{"compound": "monoclinic hafnium dioxide", "space_group": "P2₁/c, monoclinic", "system": "tungsten–hydrogen complex (W_Hf–Hᵢ), charge +1, spin 1, about C1 symmetry, nucleus: Hf with 7 O at 2.04 to 2.25 Å, 3.36 Å from the atom with the most spin, the higher in isotropic coupling's size of 2 such", "method": "r2SCAN on HSE06 geometries", "atomic spin population (Voronoi partitioning) [electrons]": 0.007}
{"compound": "sapphire (aluminium oxide)", "system": "hafnium–silicon complex (Hf_Al–Si_Al), charge -1, spin 1/2, about C3 symmetry, nucleus: Hf with 6 O at 1.99 to 2.22 Å, part of the defect, 2.66 Å from the atom with the most spin", "method": "r2SCAN on HSE06 geometries", "remark": "this charge is never the stable one", "atomic spin population (Voronoi partitioning) [electrons]": 0.042}
{"compound": "zinc blende gallium(III) phosphide", "system": "magnesium–vacancy complex (Mg_Ga–v_P), charge -3, spin 1/2, about Cs symmetry, nucleus: Ga with 4 P at 2.35 to 2.38 Å, 4.17 Å from the atom with the most spin, mean of 2 alike", "method": "PBEsol on HSE06 geometries", "atomic spin population (Voronoi partitioning) [electrons]": 0.026}
{"compound": "4H-carborundum", "system": "silicon–oxygen complex (Si_C–Oᵢ), 4H polytype, charge +1, spin 1/2, on the quasi-cubic site of C, about C1 symmetry, nucleus: Si with 1 O at 1.65 Å and 3 C at 1.85 to 1.86 Å, 2.79 Å from the atom with the most spin", "method": "PBEsol on HSE06 geometries", "remark": "this charge is never the stable one", "atomic spin population (Voronoi partitioning) [electrons]": 0.024}
{"compound": "hexagonal La2O3", "space_group": "P-3m1", "system": "Hf on La's site next to Hf on La's site, charge +1, spin 1/2, about C1 symmetry, nucleus: La with 7 O at 2.40 to 2.85 Å, 5.08 Å from the atom with the most spin", "method": "r2SCAN on HSE06 geometries", "remark": "this charge is never the stable one", "atomic spin population (Voronoi partitioning) [electrons]": 0.053}
{"compound": "zircon-type ZrSiO₄", "system": "phosphorus–hydrogen complex (P_Si–Hᵢ), charge -1, spin 1/2, about C1 symmetry, nucleus: Zr with 8 O at 2.20 to 2.36 Å, with the most spin", "method": "PBEsol on HSE06 geometries", "remark": "this charge is never the stable one", "atomic spin population (Voronoi partitioning) [electrons]": 0.477}
{"compound": "wurtzite AlN", "space_group": "P63mc", "system": "Tc on Al's site, charge +1, spin 1/2, about Cs symmetry, nucleus: Tc with 4 N at 1.90 to 2.07 Å, part of the defect and with the most spin", "method": "PBEsol on HSE06 geometries", "atomic spin population (Voronoi partitioning) [electrons]": 0.722}
{"compound": "zinc-blende SiGe", "space_group": "F-43m", "system": "Ga on Si's site next to interstitial H, an ordered alloy, charge -1, spin 1/2, about Cs symmetry, nucleus: Si with 1 H at 1.58 Å and 3 Ge at 2.37 Å, with the most spin", "method": "PBEsol on HSE06 geometries", "remark": "this charge is never the stable one; probably depends on the cell's size", "atomic spin population (Voronoi partitioning) [electrons]": 0.098}
{"compound": "diamond-cubic germanium", "system": "substitutional cadmium atom, at the measured lattice, charge -1, spin 1/2, about Cs symmetry, nucleus: Ge with 4 Ge at 2.45 Å, 3.93 Å from the atom with the most spin, mean of 2 alike", "method": "DD-PBE0 on HSE06 geometries", "remark": "probably depends on the cell's size; sensitive to the k-mesh", "atomic spin population (Voronoi partitioning) [electrons]": 0.029}
{"compound": "β-Si3N4", "space_group": "P63/m", "system": "vanadium (V, which isn't a vacancy) on Si's site, charge -1, spin 1, about Cs symmetry, nucleus: Si with 4 N at 1.67 to 1.75 Å, 3.07 Å from the atom with the most spin, mean of 2 alike", "method": "DD-PBE0 on HSE06 geometries", "atomic spin population (Voronoi partitioning) [electrons]": 0.008}
{"compound": "rutile stannic oxide", "system": "palladium-for-tin substitution, charge +1, spin 1/2, about C2v symmetry, nucleus: Sn with 6 O at 2.06 to 2.13 Å, 4.84 Å from the atom with the most spin", "method": "r2SCAN on HSE06 geometries", "atomic spin population (Voronoi partitioning) [electrons]": 0.000}
{"compound": "zircon-type hafnium orthosilicate", "system": "fluorine–vacancy complex (F_O–v_O), charge 0, spin 1/2, about Cs symmetry, nucleus: Si with 2 O at 1.69 Å, with the most spin", "method": "hybrid DFT (HSE06)", "remark": "this charge is never the stable one", "atomic spin population (Voronoi partitioning) [electrons]": 0.411, "l = 0 projected spin population in the atom's PAW sphere [electrons]": 0.006, "p-orbital spin population in the atom's PAW sphere [electrons]": 0.160, "d-orbital spin population in the atom's PAW sphere [electrons]": 0.015}
{"compound": "cubic gallium(III) arsenide", "system": "carbon–gallium complex (C_As–Ga_As), charge 0, spin 1/2, about Cs symmetry, nucleus: As with 4 Ga at 2.45 to 2.47 Å, 4.02 Å from the atom with the most spin, mean of 2 alike", "method": "hybrid DFT (HSE06)", "remark": "probably depends on the cell's size", "atomic spin population (Voronoi partitioning) [electrons]": 0.062, "l = 0 projected spin population in the atom's PAW sphere [electrons]": 0.002, "p-orbital spin population in the atom's PAW sphere [electrons]": 0.034, "d-orbital spin population in the atom's PAW sphere [electrons]": 0.001}
{"compound": "C-type yttrium(III) oxide", "system": "copper-for-yttrium substitution, charge +1, spin 1/2, on the Y site with 6 O at a mean 2.28 Å, about C1 symmetry, nucleus: Y with 6 O at 2.21 to 2.37 Å, 2.37 Å from the atom with the most spin", "method": "hybrid DFT (HSE06)", "atomic spin population (Voronoi partitioning) [electrons]": -0.005, "l = 0 projected spin population in the atom's PAW sphere [electrons]": -0.001, "p-orbital spin population in the atom's PAW sphere [electrons]": -0.004, "d-orbital spin population in the atom's PAW sphere [electrons]": -0.005}
{"compound": "MgO", "space_group": "Fm-3m", "system": "Rh on Mg's site, charge -1, spin 1, about Oh symmetry, nucleus: Rh with 6 O at 2.28 Å, part of the defect and with the most spin", "method": "hybrid DFT (HSE06)", "atomic spin population (Voronoi partitioning) [electrons]": 1.644, "l = 0 projected spin population in the atom's PAW sphere [electrons]": 0.001, "p-orbital spin population in the atom's PAW sphere [electrons]": -0.002, "d-orbital spin population in the atom's PAW sphere [electrons]": 1.630}
{"compound": "diamond cubic elemental silicon", "space_group": "Fd-3m, cubic", "system": "carbon–tellurium complex (C_Si–Te_Si), charge +1, spin 1/2, about C3v symmetry, nucleus: Si with 1 C at 1.92 Å and 3 Si at 2.36 to 2.41 Å, 1.92 Å from the atom with the most spin, mean of 3 alike", "method": "DD-PBE0 on HSE06 geometries", "remark": "sensitive to the k-mesh", "atomic spin population (Voronoi partitioning) [electrons]": 0.007}
{"compound": "diamond (carbon)", "system": "substitutional osmium atom, charge +1, spin 1/2, about D2d symmetry, nucleus: C with 4 C at 1.53 to 1.55 Å, 3.93 Å from the atom with the most spin, mean of 4 alike", "method": "r2SCAN on HSE06 geometries", "remark": "another electronic state than HSE06's", "atomic spin population (Voronoi partitioning) [electrons]": -0.001}
{"compound": "bixbyite indium sesquioxide", "system": "tellurium-for-oxygen substitution, charge +1, spin 1/2, about C1 symmetry, nucleus: Te with 1 O at 2.25 Å and 4 In at 2.55 to 3.06 Å, part of the defect and with the most spin", "method": "hybrid DFT (HSE06)", "remark": "this charge is never the stable one", "atomic spin population (Voronoi partitioning) [electrons]": 0.356, "l = 0 projected spin population in the atom's PAW sphere [electrons]": 0.029, "p-orbital spin population in the atom's PAW sphere [electrons]": 0.241, "d-orbital spin population in the atom's PAW sphere [electrons]": 0.023}
{"compound": "monoclinic zirconium oxide", "space_group": "P2₁/c, monoclinic", "system": "palladium-for-zirconium substitution, charge +2, spin 1, about C1 symmetry, nucleus: Pd with 6 O at 1.94 to 2.10 Å, part of the defect, 1.99 Å from the atom with the most spin", "method": "PBEsol on HSE06 geometries", "remark": "a lower, rearranged state exists", "atomic spin population (Voronoi partitioning) [electrons]": 0.173}
{"compound": "HfZrO4", "space_group": "Pc", "system": "Y on Zr's site next to interstitial H, polar orthorhombic phase, Hf and Zr in alternate (001) planes, charge +1, spin 1/2, about C1 symmetry, nucleus: Hf with 7 O at 2.09 to 2.26 Å, 2.1 Å from the atom with the most spin", "method": "PBEsol on HSE06 geometries", "remark": "a lower, rearranged state exists", "atomic spin population (Voronoi partitioning) [electrons]": -0.007}
{"compound": "rutile (titania)", "system": "nickel-for-titanium substitution, charge +2, spin 1, about Cs symmetry, nucleus: Ti with 6 O at 1.81 to 2.20 Å, 2.2 Å from the atom with the most spin", "method": "PBEsol on HSE06 geometries", "remark": "a lower, rearranged state exists; the ground state is unsure; not a gapped ground state in this method", "atomic spin population (Voronoi partitioning) [electrons]": -0.026}
{"compound": "rutile germanium oxide", "space_group": "P4₂/mnm, tetragonal", "system": "osmium-for-germanium substitution, charge +1, spin 3/2, about D2h symmetry, nucleus: Os with 6 O at 1.93 to 1.94 Å, part of the defect and with the most spin", "method": "PBEsol on HSE06 geometries", "remark": "the ground state is unsure; not a gapped ground state in this method", "atomic spin population (Voronoi partitioning) [electrons]": 1.835}